Compound, Space group, System, Functional, Remark, Result
Cs2Sr2AsSb, "P4mm, tetragonal", "neutral strontium self-interstitial, 24-atom supercell, elemental reference states", AM05, doubtful: it includes the strain energy of another functional's geometry, defect formation energy 1.59 eV
TaNbSnO6, "Cm, monoclinic", -, DFT-r2SCAN, -, energy of formation -2.62 eV per atom
B2 PtAl, Pm-3m, "(110) surface, 10.8 Å film", PET-OMat-S (machine-learned potential), -, surface energy 0.95 J/m²
HfRhSi(100) slab, "Pnma, orthorhombic", d_slab = 12.9 Å, DFT-PBEsol, -, density of states within about 0.2 eV of the Fermi level 0.667 states/eV per atom
Ga6P5As, "C2, monoclinic", -, GFN1-xTB (tight binding), -, elastic Debye temperature 359.3 K
Mo3VSe5Te3, "Pm, monoclinic", -, r2SCAN-L, -, density of states within about 0.4 eV of the Fermi level 0.436 states/eV per atom
HfZr2S3Te3, "P1, triclinic", "two-dimensional structure, 1-layer-thick film", HSE12s, doubtful: this k-mesh is coarse for a metal, ionization potential 5.26 eV
Y2Ag2Mg3, "C2/m, monoclinic", -, SG4, -, density of states within about 0.4 eV of the Fermi level 0.662 states/eV per atom
Sn2GeSi11, "P1, triclinic", "indium-for-tin substitution (next to 2 Si and 2 Sn), substitution level 1/4", GAM, doubtful: it includes the strain energy of another functional's geometry, substitution energy -0.01 eV
Ta10Ga6C, P-31m, -, HSE12s, -, density of states within about 0.4 eV of the Fermi level 0.384 states/eV per atom
Al2S3, Cmc21, -, PET-OMat-S+D3(BJ) (machine-learned potential), -, bulk modulus 46 GPa
CuBiO3, -, "(001) surface slab, roughly 13 angstroms thick, using the ordered phase's crystallographic axes", DFT-HSE06, -, calculated band gap 1.79 eV
HfZr2N3, "P-6m2, hexagonal", "neutral nitrogen self-interstitial, 48-atom supercell, elemental reference states", DFT-HSE06, doubtful: it includes the strain energy of another functional's geometry, defect formation energy 2.89 eV
W2MoS4Te2, -, "neutral antisite tellurium on the sulfur sublattice (site 4 of 4) in a sheet, 27 atoms/cell", DFT-HSE06, -, calculated widest gap near the Fermi level 1.959 eV; calculated gap between filled and empty levels 1.959 eV
tetragonal GeP, -, "neutral antisite germanium on the phosphorus sublattice, 32 atoms/cell", DFT-r2SCAN, -, density of states within about 0.4 eV of the Fermi level 0.236 states/eV per atom
Cr4SnS8, F-43m, -, DFT (LDA), -, net moment 0.89 μB per atom